Calculated properties

* CaTiN2 (I-42d): hybrid DFT (HSE06) calculated bandgap energy 3.81 eV
* PtGeSe (P213): hybrid DFT (HSE06) calculated bandgap energy 1.13 eV
* Si4TeO11 (R-3c): hybrid DFT (HSE06) calculated bandgap energy 5.25 eV
* SrIn2P2 (P6_3/mmc): DD-r2SCANH with spin-orbit coupling calculated bandgap energy 1.22 eV
* Lu3AsSeS (Imm2): DFT (r2SCAN) calculated bandgap energy 0.00 eV
* TiW2O8 (C2/c): r2SCANh calculated bandgap energy 3.91 eV
* GaSiPN4 (R3): DFT (r2SCAN) calculated bandgap energy 4.68 eV
* Be2(BO3)(OH)·H2O (P1): HSE06 with spin-orbit coupling calculated bandgap energy 7.48 eV
* Cs2K2CuCdSnAs (Pmma): hybrid DFT (HSE06) calculated bandgap energy 0.39 eV
* CdZnP4 (Pc): HSEsol calculated bandgap energy 2.07 eV
* MgS (magnesium sulfide) (P4_2/mnm): hybrid DFT (HSE06) calculated bandgap energy 4.49 eV
* Sr2AuP (Fm-3m): hybrid DFT (HSE06) calculated bandgap energy 0.92 eV
* KHf4Al4C7 (P-3m1): DFT (r2SCAN) calculated bandgap energy 0.00 eV
* Sc4O3N (R-3m): DFT (r2SCAN) calculated bandgap energy 0.00 eV
* CuCdZnAlTe4 (Pc): an optimally tuned hybrid with spin-orbit coupling calculated bandgap energy 2.16 eV
* Li3ScTiV3Co5Ge5 (Cm): hybrid DFT (HSE06) calculated bandgap energy 1.39 eV
* Ga5Sb2 (R-3m): rev-vdW-DF2 calculated bandgap energy 0.00 eV
* K3MgBiCN2 (P3m1): hybrid DFT (HSE06) calculated bandgap energy 1.10 eV
* Sc5Se6 (C2/m): DFT (r2SCAN) calculated bandgap energy 0.00 eV
* CdBeTe2 (I-42d): hybrid DFT (HSE06) calculated bandgap energy 2.73 eV
* Be2Al3BS8 (P-4): hybrid DFT (HSE06) calculated bandgap energy 3.71 eV
* Ge5P6Se5 (Pm): r2SCAN+rVV10 calculated bandgap energy 0.39 eV
* NaYAg3Sc3Se8 (R-3m): hybrid DFT (HSE06) calculated bandgap energy 2.06 eV
* Li8TaNb7O24 (R3): hybrid DFT (HSE06) calculated bandgap energy 5.15 eV